[DFT-HSE06] Sr2CdAsSb in Cmc21, Sn substituting for Sb, 1 in 6: calculated largest energy gap near the Fermi level = 0.483 eV, calculated highest occupied to lowest unoccupied eigenvalue gap = 0.000 eV